1. 3C-CSi, hydrogen-boron pair (H_i–B_C), 3C polytype, charge +1, spin 1/2, about C2v symmetry, nucleus: C with 4 Si at 1.88 to 1.90 Å, 3.1 Å from the atom with the most spin, mean of 2 alike: hybrid DFT (HSE06) (remark: probably depends on the cell's size) isotropic ¹³C hyperfine coupling a 9.39 MHz, axial ¹³C hyperfine coupling b (A∥ = a + 2b) 8.32 MHz, net spin on the atom (in its Voronoi cell) 0.075 electrons, net s spin on the atom (in its PAW sphere) 0.003 electrons, net p spin on the atom (in its PAW sphere) 0.046 electrons
2. C [Fd-3m], substitutional mercury (Hg_C), charge -1, spin 1/2, about C3v symmetry, nucleus: C with 3 C at 1.48 to 1.51 Å and 1 Hg at 1.92 Å, 3.12 Å from the atom with the most spin, mean of 3 alike: hybrid DFT (HSE06) isotropic ¹³C hyperfine coupling a 3.14 MHz, axial ¹³C hyperfine coupling b (A∥ = a + 2b) 6.02 MHz, net spin on the atom (in its Voronoi cell) 0.046 electrons, net s spin on the atom (in its PAW sphere) 0.002 electrons, net p spin on the atom (in its PAW sphere) 0.030 electrons